First-principles data

## reaction Sn(SiCl<sub>3</sub>)Cl<sub>3</sub>(g) + e⁻ → SnCl<sub>3</sub>⁺(g) + SiCl<sub>3</sub>(g) + 2e⁻
PBE0-D3(BJ)//ωB97X-D3(BJ) results
remark: not checked against measurements
thermochemical threshold at 0 K: 11.21 eV

## CO⁺ + Mo(CO)(PH3) + 2e⁻ fragmentation channel of gas-phase Mo(CO)2(PH3) under electron impact
PBE0-D3(BJ)//ωB97X-D3(BJ) results
remark: not checked against measurements; a ground state's spin is unsure
thermochemical threshold at 0 K: 16.66 eV

## gas-phase dissociative electron attachment e⁻ + PhCOOH → C7H5O (SMILES O=[C]c1ccccc1) + OH⁻, parent molecule: benzoic acid
B2GP-PLYP-D3(BJ)//ωB97X-D3(BJ) results
remark: not checked against measurements
thermochemical threshold at 0 K: 2.84 eV

## the gas-phase dissociative electron attachment e⁻ + CF3COF → CF3CO⁻ + F, parent molecule: trifluoroacetyl fluoride
PBE0-D3(BJ)//ωB97X-D3(BJ) results
remark: not checked against measurements
thermochemical threshold at 0 K: 3.66 eV

## electron-induced dipolar dissociation of gaseous AsI<sub>3</sub> into I⁻ and AsI<sub>2</sub>⁺
PBE0-D3(BJ)//ωB97X-D3(BJ) results
remark: not checked against measurements
thermochemical threshold at 0 K: 7.00 eV

## gas-phase dissociative electron attachment e⁻ + SiMe2(SMe) → SiMe2 + SMe⁻
r2SCAN-D4//ωB97X-D3(BJ) results
remark: not checked against measurements
thermochemical threshold at 0 K: 1.23 eV

## the gas-phase dissociative ionization e⁻ + GeMe(OMe) → GeMe⁺ + OCH3 + 2 e⁻
r2SCAN-D4//ωB97X-D3(BJ) results
remark: not checked against measurements
thermochemical threshold at 0 K: 10.83 eV

## the gas-phase ion-pair formation e⁻ + BCl2(dmae) → BCl2⁻ + dmae⁺ (rearranged) + e⁻, dmae: 2-dimethylaminoethoxo
B2GP-PLYP-D3(BJ)//ωB97X-D3(BJ) results
remark: not checked against measurements
thermochemical threshold at 0 K: 9.91 eV